Computed values

DFT-r2SCAN gives CdTeSe₂ (C2/m) a mean distance from Te to its 4 nearest neighbours of 2.825 Å.